First-principles data

r²SCAN+rVV10 predicts that the short-circuited Pt/PbTiO3/Pt heterostructure (tetragonal P4mm film, all layers (001)-oriented) (25 cation planes thick, ending in TiO2, fcc Pt strained to fit the film, abrupt single-domain model, planes counted from the interface that the polarization points away from) (remark: not checked against measurements) has a density of states at the Fermi level in cation plane 13 of 1.1e-08 per eV per cation, a density of states at the Fermi level in cation plane 14 of 2.1e-09 per eV per cation, a density of states at the Fermi level in cation plane 15 of 1.3e-07 per eV per cation, a density of states at the Fermi level in cation plane 16 of 3.5e-08 per eV per cation, a density of states at the Fermi level in cation plane 17 of 2.2e-06 per eV per cation and a density of states at the Fermi level in cation plane 18 of 7.3e-07 per eV per cation.
r²SCAN+rVV10 predicts that a short-circuited SrRuO3/BaTiO3/SrRuO3 (001) capacitor with a tetragonal P4mm film and SrO-terminated electrodes (17 cation planes thick, ending in TiO2, cubic perovskite SrRuO3 strained to fit the film, abrupt single-domain model, with Zr in place of all the outermost cations at its top interface, polarized away from the top interface, planes counted from the interface that the polarization points away from) (remark: not checked against measurements) has a density of states at the Fermi level in cation plane 13 of 0.00033 per eV per cation, a density of states at the Fermi level in cation plane 14 of 3.1e-05 per eV per cation, a density of states at the Fermi level in cation plane 15 of 0.0047 per eV per cation, a density of states at the Fermi level in cation plane 16 of 0.0012 per eV per cation and a density of states at the Fermi level in cation plane 17 of 0.071 per eV per cation.